Calculated properties

crystal	symmetry	system	theory	enthalpy of formation [eV atom⁻¹]	expt.
rhombohedral RbSbO3	R-3	-	DFT (r2SCAN)	-1.74	-
Ba4Mg2Ta2O11	I4/mmm	no spin	DFT (r2SCAN)	-3.17	-
antiperovskite La3AlN	Pm-3m	-	DFT (PBE)	-0.75	-
hexagonal Dy2Tl	P63/mmc	-	DFT (PBE)	-0.27	-
cubic SrPdO3	Pm-3m	NM calculation	DFT (r2SCAN)	-1.47	-
monoclinic Yb2AlTaO6	P21/c	-	hybrid DFT (HSE06)	-3.12	-
orthorhombic AlHSe	I212121	-	r²SCAN+rVV10	-0.45	-
Mn6PdAu2	I4/mmm	-	DFT (r2SCAN)	-0.34	-
RuRhGaGe2	P-4c2	-	DFT (r2SCAN)	-0.42	-
rhombohedral RbCd4As3	R-3m	-	DFT (r2SCAN)	-0.35	-
scheelite-type SrMoO4	-	-	DFT (r2SCAN)	-2.77	formation enthalpy -370 kcal/mol (298 K)
CaAl2S4	I-4	-	DFT (r2SCAN)	-1.60	-